Calculated properties

Within HSE06 on r2SCAN geometries, an O atom (bonded to 1 Ga and 3 Zn; 3.59 Å from the defect) at an O vacancy holding one H (charge -1; as H on metal; the missing O was bonded to 1 Ga and 2 Zn; nearest metals Zn at 1.8 Å, Zn at 2.5 Å, Ga at 2.7 Å, Zn at 3.4 Å and Ga at 3.8 Å) in InGaZnO$_4$ (amorphous, low density, 5.53 g/cm³) (remark: such values missed their lab check; a learned potential made the glass; metals trap two of the electrons, and in HSE06 such forms are almost never as stable as charge +1) is found to have a ¹⁷O QCC (C_Q) of 1.90 MHz.